Calculated properties

Calculations on As migration by the vacancy mechanism in BN (F-43m) (path: the lowest for long-range travel, on N's site, paired with a vacancy of N, charge +1) with HSE06 (remark: not checked against measurements) yield a migration energy barrier of 7.27 eV, a migration volume (positive if pressure raises the barrier) of 3.6 Å3, a dE_m/dε for in-plane biaxial strain, (001) plane (ε > 0 in tension, min. over orientations) of -384 meV/%, a highest slope of migration energy vs. tensile biaxial strain in the (001) plane among hop orientations of 253 meV/%, a lowest (signed) strain coefficient of the migration energy among orientations, under uniaxial tension along [110] of -255 meV/% and a largest (most positive) strain coefficient of the migration energy among orientations, under uniaxial tension along [110] of 157 meV/%.
Calculations on monoclinic (P21/c) Hf0.5Zr0.5O2 with Cd on 3.12% of the cation sites and compensating vacancies on 1.56% of the O sites (stress-free, one quasi-random Zr16Hf15CdO63 cell) with HSE06 (remark: not checked against measurements) yield a computed band gap (counting any defect levels) of 5.21 eV.
Calculations on a 4-atom Ir cluster on β-Si₃N₄(101̄0) with 4.5 NH₂ and 4.5 NH per nm² (prior to any reaction with the substrate) with r2SCAN+rVV10 (remark: this method missed its lab check; may include a change of the surface itself; an atom lies within the surface; a lower flat form between the capping groups may have been missed; rests on an intact structure that is metastable against reacting with the surface) yield an energy of the heaped or upright form less the flat-lying form of 0.04 eV.
Calculations on La-doped wurtzite Al₀.₆₇Sc₀.₃₃N with La on 2.08% of cation sites (zero pressure, one Al₃₁Sc₁₆LaN₄₈ SQS, single-domain state) with LDA (remark: not checked against measurements) yield a piezoelectric coefficient e33 of 2.80 C/m2, a piezoelectric coefficient e31 of -0.77 C/m2, a piezoelectric coefficient e15 of -0.33 C/m2 and an effective piezoelectric stress coefficient e31,f of a clamped film of -2.79 C/m2.